Computed values

Ag$_{5}$NO$_{4}$Se (P4/nmm) was studied in DFT-r2SCAN, where its cell volume per atom equals 15 A^3/atom.
Within DFT-PBEsol, Be$_{8}$CoIrAl$_{2}$ (P$\bar{4}$m2) is found to have a cell volume per atom of 9 A^3/atom.